Hf3NbAl8 (Cm), Ga_Al center (site 2 of 4), 1 in 24 by HSE06 -> near-Fermi-level density of states (DOS, window half-width ≈ 0.4 eV) 0.321 states/eV per atom
IrRhPd(10-10) surface (P-3m1), 9.4 Å film by LDA -> near-Fermi-level density of states (DOS, window half-width ≈ 0.2 eV) 1.473 states/eV per atom
Rb2LiCrI6(10-10) surface (P-3m1), 6.8 Å film by HSE06 -> theoretical electronic band gap 2.12 eV
rock-salt VN (Fm-3m) by PBEsol+SOC -> theoretical electronic band gap 0.00 eV [measured: band gap 0 eV (NaCl type, a metal, no gap)]
CaZn2Si2 (I4/mmm), As_Si center, 1 in 10 by r2SCAN -> substitution energy E_sub -0.05 eV
In4Ga4SSe7 (P1), Se_i^0 center, 32-atom cell, from the pure elements by PET-OMat-S+D3(BJ) (machine-learned potential) -> E_form 0.52 eV
Ti2NbSi2 (P4/mbm) by mBEEF -> near-Fermi-level density of states (DOS, window half-width ≈ 0.4 eV) 0.488 states/eV per atom
Cd2HgZn3Se6 (Cm), Bi_Se center (next to 1 Cd, 2 Hg and 1 Zn), 1 in 18 by HSE06 -> substitution energy E_sub 2.55 eV
Ag6SiSO8 (I41/amd), Ta substituting for Ag (5-fold site), 1 in 12 by N12 (remark: doubtful: it includes the strain energy of another functional's geometry) -> substitution energy E_sub -1.91 eV
Be12Ti (I4/mmm), Mg substituting for Ti, 1 in 4 by r2SCAN -> near-Fermi-level density of states (DOS, window half-width ≈ 0.4 eV) 0.179 states/eV per atom
Ge13Si3 (R3m), Al_Ge center (site 9 of 13), 1 in 39 by r2SCAN -> unit-cell edge length a 3.981 angstrom, c lattice constant 77.92 angstrom, average bond length at the dopant site (4 nearest neighbors) 2.449 angstrom, lattice volume change on a per-atom basis 0.190 %
MgCd2Hg2Te5 (Cm), Vac_Hg^0 center (site 1 of 2), 30-atom cell, from the pure elements by AM05 (remark: doubtful: it includes the strain energy of another functional's geometry) -> E_form 2.05 eV
Fe3O4 (Cmcm), As_O center (site 2 of 3), 1 in 24 by MS-B86bl (remark: doubtful: the cells may differ in a second way, such as a distortion that only some of them made, so their differences needn't come from the stated change) -> near-Fermi-level density of states (DOS, window half-width ≈ 0.4 eV) 0.287 states/eV per atom, spin polarization P close to the Fermi level 18.32 %, total spin moment per cell 1.041 Bohr magnetons
NbV3Te8 (R-3m), sheet, 1 layer by BEEF-vdW -> magnetization M 0.28 μ_B/atom
MgHg3ZnTe5(11-20) surface (R3m), 6.8 Å film by PBEsol -> ionization potential 5.08 eV
Ta5WMo6 (Immm), O_i^0 center, 24-atom cell, from the pure elements by HSE06 (remark: doubtful: it includes the strain energy of another functional's geometry) -> E_form -1.42 eV